We ran DFT-r2SCAN on an In atom (bonded to 5 O; 3.76 Å from the defect) at an O vacancy holding one H (charge +1; as H on metal; the missing O was bonded to 2 In and 2 Zn; nearest metals Zn at 2.2 Å, In at 2.2 Å, Zn at 2.6 Å, Zn at 2.6 Å and In at 2.7 Å) in amorphous InGaZnO_x (In/Ga/Zn molar ratio 5/1/6) (remark: not checked against measurements; a learned potential made the glass; without the cell's charged background, about 0.2 eV higher per unit of positive charge; with the core hole its sign may differ) and found that its initial-state chemical shift of the In 1s binding energy from its mean in the defect-free film is -0.08 eV and its initial-state ΔBE(In 1s) vs. the same atom without the defect is -0.06 eV.
When an In atom (bonded to 5 O and 1 H; to 5 O without the defect; 2.16 Å from the defect) at interstitial H (charge -1; as H on metal; nearest metals Zn at 1.7 Å, Zn at 1.8 Å, In at 2.2 Å, Zn at 2.5 Å and In at 3.2 Å) in InGaZnO4 (amorphous) is calculated with DFT-r2SCAN (remark: not checked against measurements; a learned potential made the glass; usually not the lowest form at this charge; without the cell's charged background, about 0.2 eV higher per unit of positive charge; with the core hole its sign may differ), the initial-state chemical shift of the In 1s binding energy from its mean in the defect-free film is 0.28 eV and the initial-state ΔBE(In 1s) vs. the same atom without the defect is -0.03 eV.
When an In atom (bonded to 5 O; 3.81 Å from the defect) at interstitial H (charge +1; as a hydroxyl; nearest metals Zn at 2.4 Å, Ga at 2.4 Å, Ga at 2.5 Å, Ga at 2.5 Å and Zn at 2.6 Å) in amorphous InGaZnO_x (In/Ga/Zn molar ratio 1/3/6) is calculated with DFT-r2SCAN (remark: not checked against measurements; a learned potential made the glass; includes a lasting rearrangement of the glass; without the cell's charged background, about 0.2 eV higher per unit of positive charge; with the core hole its sign may differ), the initial-state chemical shift of the In 1s binding energy from its mean in the defect-free film is 0.13 eV and the initial-state ΔBE(In 1s) vs. the same atom without the defect is -0.09 eV.
We ran DFT-r2SCAN on an In atom (bonded to 6 O; 3.53 Å from the defect) at an O vacancy (charge +2; the missing O was bonded to 3 In; nearest metals In at 1.9 Å, In at 2.2 Å, In at 2.6 Å, In at 3.5 Å and In at 3.7 Å) in amorphous InGaZnO_x (In/Ga/Zn molar ratio 10/1/1) (remark: not checked against measurements; a learned potential made the glass; the structure isn't a minimum in HSE06; includes a lasting rearrangement of the glass; without the cell's charged background, about 0.2 eV higher per unit of positive charge; with the core hole its sign may differ) and found that its initial-state chemical shift of the In 1s binding energy from its mean in the defect-free film is -0.41 eV and its initial-state ΔBE(In 1s) vs. the same atom without the defect is -0.53 eV.
When an In atom (bonded to 6 O; 3.11 Å from the defect) at interstitial H (charge -1; as a hydroxyl; nearest metals In at 2.5 Å, Zn at 2.7 Å, In at 2.7 Å, In at 2.8 Å and Zn at 3.1 Å) in amorphous InGaZnO_x (In/Ga/Zn molar ratio 3/1/1) is calculated with DFT-r2SCAN (remark: not checked against measurements; a learned potential made the glass; it may ionize in a larger cell; metals trap two of the electrons, and in HSE06 such forms are almost never as stable as charge +1; without the cell's charged background, about 0.2 eV higher per unit of positive charge; with the core hole its sign may differ), the initial-state chemical shift of the In 1s binding energy from its mean in the defect-free film is -0.21 eV and the initial-state ΔBE(In 1s) vs. the same atom without the defect is -0.20 eV.
We ran DFT-r2SCAN on an In atom (bonded to 5 O; 2.68 Å from the defect) at an O vacancy holding two H (charge +2; as one H on metal and a hydroxyl; the missing O was bonded to 4 In; nearest metals In at 2.1 Å, In at 2.3 Å, In at 2.6 Å, In at 2.6 Å and In at 3.3 Å) in amorphous InGaZnO_x (In/Ga/Zn molar ratio 4/2/3) (remark: not checked against measurements; a learned potential made the glass; without the cell's charged background, about 0.2 eV higher per unit of positive charge; with the core hole its sign may differ) and found that its initial-state chemical shift of the In 1s binding energy from its mean in the defect-free film is -0.11 eV and its initial-state ΔBE(In 1s) vs. the same atom without the defect is 0.30 eV.
We ran DFT-r2SCAN on an In atom (bonded to 6 O; 3.80 Å from the defect) at an O vacancy (charge 0; the missing O was bonded to 4 In; nearest metals In at 1.7 Å, In at 1.8 Å, In at 2.5 Å, Zn at 2.9 Å and In at 2.9 Å) in In-Zn-O in the amorphous phase (In:Zn at. ratio 1:2) (remark: not checked against measurements; a learned potential made the glass; includes a lasting rearrangement of the glass; with the core hole its sign may differ) and found that its initial-state chemical shift of the In 1s binding energy from its mean in the defect-free film is 0.12 eV and its initial-state ΔBE(In 1s) vs. the same atom without the defect is 0.18 eV.
When an In atom (neighbours O at 2.08, 2.16, 2.16 and 2.29 Å; H at 1.79 Å; nearest metal In at 2.99 Å; 1.79 Å from the defect) at interstitial H (charge -1; as H on metal; nearest metals In at 1.8 Å, In at 2.1 Å, Zn at 2.6 Å, Ga at 3.1 Å and In at 3.2 Å) in amorphous InGaZnO_x (In/Ga/Zn molar ratio 3/1/2) is calculated with DFT-r2SCAN (remark: not checked against measurements; a learned potential made the glass; usually not the lowest form at this charge; without the cell's charged background, about 0.2 eV higher per unit of positive charge; with the core hole its sign may differ), the initial-state chemical shift of the In 1s binding energy from its mean in the defect-free film is 0.25 eV and the initial-state ΔBE(In 1s) vs. the same atom without the defect is -0.41 eV.
When an In atom (bonded to 6 O; 3.13 Å from the defect) at interstitial H (charge -1; as H on metal; nearest metals In at 1.9 Å, In at 2.0 Å, Ga at 3.0 Å, In at 3.1 Å and In at 3.4 Å) in In-Ga-O in the amorphous phase (In:Ga at. ratio 3:1) is calculated with DFT-r2SCAN (remark: not checked against measurements; a learned potential made the glass; usually not the lowest form at this charge; includes a lasting rearrangement of the glass; without the cell's charged background, about 0.2 eV higher per unit of positive charge; with the core hole its sign may differ), the initial-state chemical shift of the In 1s binding energy from its mean in the defect-free film is -0.14 eV and the initial-state ΔBE(In 1s) vs. the same atom without the defect is 0.25 eV.
We ran DFT-r2SCAN on an In atom (neighbours O at 2.11, 2.15, 2.17, 2.21 and 2.27 Å; nearest metal Ga at 3.29 Å; 2.17 Å from the defect) at an O vacancy (charge +2; the missing O was bonded to 3 In and 1 Ga; nearest metals In at 2.2 Å, Ga at 2.2 Å, In at 2.4 Å, In at 2.7 Å and Zn at 3.0 Å) in amorphous InGaZnO_x (In/Ga/Zn molar ratio 4/1/1) (remark: not checked against measurements; a learned potential made the glass; includes a lasting rearrangement of the glass; without the cell's charged background, about 0.2 eV higher per unit of positive charge; with the core hole its sign may differ) and found that its initial-state chemical shift of the In 1s binding energy from its mean in the defect-free film is 0.90 eV and its initial-state ΔBE(In 1s) vs. the same atom without the defect is 0.52 eV.
When an In atom (bonded to 5 O; 2.75 Å from the defect) at interstitial H (charge -1; as a hydroxyl; nearest metals Ga at 2.4 Å, In at 2.7 Å, In at 2.7 Å, In at 2.8 Å and In at 2.8 Å) in amorphous InGaZnO_x (In/Ga/Zn molar ratio 2/1/1) is calculated with DFT-r2SCAN (remark: not checked against measurements; a learned potential made the glass; metals trap two of the electrons, and in HSE06 such forms are almost never as stable as charge +1; without the cell's charged background, about 0.2 eV higher per unit of positive charge; with the core hole its sign may differ), the initial-state chemical shift of the In 1s binding energy from its mean in the defect-free film is -0.40 eV and the initial-state ΔBE(In 1s) vs. the same atom without the defect is -0.19 eV.
When an In atom (bonded to 6 O; 3.54 Å from the defect) at interstitial H (charge +1; as a hydroxyl; nearest metals In at 2.6 Å, In at 2.6 Å, In at 2.6 Å, In at 3.1 Å and In at 3.5 Å) in In2O3 (amorphous) is calculated with DFT-r2SCAN (remark: not checked against measurements; a learned potential made the glass; without the cell's charged background, about 0.2 eV higher per unit of positive charge; with the core hole its sign may differ), the initial-state chemical shift of the In 1s binding energy from its mean in the defect-free film is -0.18 eV and the initial-state ΔBE(In 1s) vs. the same atom without the defect is -0.01 eV.
When an In atom (bonded to 6 O; 3.79 Å from the defect) at an O vacancy (charge 0; the missing O was bonded to 3 In and 1 Ga; nearest metals Ga at 1.4 Å, In at 1.8 Å, In at 2.3 Å, In at 2.9 Å and Ga at 3.7 Å) in amorphous InGaZnO_x (In/Ga/Zn molar ratio 3/2/1) is calculated with DFT-r2SCAN (remark: not checked against measurements; a learned potential made the glass; the structure isn't a minimum in HSE06; with the core hole its sign may differ), the initial-state chemical shift of the In 1s binding energy from its mean in the defect-free film is -0.15 eV and the initial-state ΔBE(In 1s) vs. the same atom without the defect is -0.16 eV.
When an In atom (neighbours O at 2.08, 2.10, 2.11, 2.16, 2.25 and 2.28 Å; nearest metal In at 3.08 Å) in amorphous InGaZnO_x (In/Ga/Zn molar ratio 1/3/2) (defect-free, quenched sample 3) is calculated with DFT-r2SCAN (remark: not checked against measurements; a learned potential made the glass), the initial-state chemical shift of the In 1s binding energy from its mean in the defect-free film is -0.52 eV.
When an In atom (bonded to 5 O; 2.67 Å from the defect) at interstitial H (charge -1; as a hydroxyl; nearest metals In at 2.7 Å, In at 2.7 Å, Ga at 2.9 Å, In at 3.0 Å and In at 3.0 Å) in In-Ga-O in the amorphous phase (In:Ga at. ratio 1:1) is calculated with DFT-r2SCAN (remark: not checked against measurements; a learned potential made the glass; metals trap two of the electrons, and in HSE06 such forms are almost never as stable as charge +1; without the cell's charged background, about 0.2 eV higher per unit of positive charge; with the core hole its sign may differ), the initial-state chemical shift of the In 1s binding energy from its mean in the defect-free film is 0.45 eV and the initial-state ΔBE(In 1s) vs. the same atom without the defect is 0.35 eV.
When an In atom (bonded to 5 O; 3.72 Å from the defect) at an O vacancy (charge +2; the missing O was bonded to 1 In and 2 Zn; nearest metals In at 2.4 Å, Zn at 2.4 Å, Zn at 2.7 Å, In at 3.6 Å and In at 3.7 Å) in In-Zn-O in the amorphous phase (In:Zn at. ratio 5:1) is calculated with DFT-r2SCAN (remark: not checked against measurements; a learned potential made the glass; without the cell's charged background, about 0.2 eV higher per unit of positive charge; with the core hole its sign may differ), the initial-state chemical shift of the In 1s binding energy from its mean in the defect-free film is 0.24 eV and the initial-state ΔBE(In 1s) vs. the same atom without the defect is -0.13 eV.
We ran DFT-r2SCAN on an In atom (bonded to 5 O; to 6 O without the defect; 3.13 Å from the defect) at an O vacancy (charge +2; the missing O was bonded to 2 Ga and 1 Zn; nearest metals Zn at 2.1 Å, Ga at 2.3 Å, Ga at 2.8 Å, Zn at 3.1 Å and In at 3.1 Å) in amorphous InGaZnO_x (In/Ga/Zn molar ratio 2/1/2) (remark: not checked against measurements; a learned potential made the glass; without the cell's charged background, about 0.2 eV higher per unit of positive charge; with the core hole its sign may differ) and found that its initial-state chemical shift of the In 1s binding energy from its mean in the defect-free film is 0.08 eV and its initial-state ΔBE(In 1s) vs. the same atom without the defect is 0.01 eV.
When an In atom (neighbours O at 2.05, 2.08, 2.16, 2.19 and 2.21 Å; nearest metal In at 3.04 Å; 2.76 Å from the defect) at an O vacancy (charge +2; the missing O was bonded to 3 In; nearest metals In at 2.2 Å, In at 2.2 Å, In at 2.8 Å, In at 3.3 Å and In at 3.6 Å) in amorphous In-Zn oxide (In:Zn = 2:1) is calculated with DFT-r2SCAN (remark: not checked against measurements; a learned potential made the glass; includes a lasting rearrangement of the glass; without the cell's charged background, about 0.2 eV higher per unit of positive charge; with the core hole its sign may differ), the initial-state chemical shift of the In 1s binding energy from its mean in the defect-free film is 0.43 eV and the initial-state ΔBE(In 1s) vs. the same atom without the defect is 0.57 eV.